Calculated properties

At the r2SCAN level, NbSbO4 in Pnna, #52 (remark: has imaginary modes; without LO-TO splitting) shows an ω_max(Γ) of 917 cm^-1.
According to r2SCAN, YAuO3 in P2_1/m, #11 (remark: without LO-TO splitting) has an ω_max(Γ) of 653 cm^-1.
At the r²SCAN+U level, K2VO(P2O7) in P4bm, #100 (remark: without LO-TO splitting) shows an ω_max(Γ) of 1226 cm^-1.
At the r2SCAN level, 6H-perovskite Ba3NdRu2O9 in P6_3/mmc, #194 (remark: has imaginary modes; without LO-TO splitting) shows an ω_max(Γ) of 793 cm^-1.
At the r2SCAN level, Cu2CdSiTeS3 in Cm, #8 (remark: without LO-TO splitting) shows an ω_max(Γ) of 482 cm^-1.
At the r2SCAN level, LiH2C5O4 in P-1, #2 (remark: without LO-TO splitting) shows an ω_max(Γ) of 3212 cm^-1.
At the r²SCAN+rVV10 level, BaCu2SiSe3S in P1, #1 (remark: without LO-TO splitting) shows an ω_max(Γ) of 501 cm^-1.
At the r²SCAN+U level, Zn2MnSbO6 in P1 (remark: without LO-TO splitting) shows an ω_max(Γ) of 708 cm^-1.
At the r²SCAN+U level, MnNbVO6 in Cm, #8 (remark: without LO-TO splitting) shows an ω_max(Γ) of 862 cm^-1.
At the r²SCAN+U level, calcite-type cobalt(II) carbonate (remark: without LO-TO splitting) shows an ω_max(Γ) of 1411 cm^-1.
At the r²SCAN+U level, Mg2FeTeO6 in P1, #1 (remark: without LO-TO splitting) shows an ω_max(Γ) of 691 cm^-1.
At the r²SCAN+rVV10 level, Ag3NbTe4 in P-43m, #215 (remark: without LO-TO splitting) shows an ω_max(Γ) of 234 cm^-1.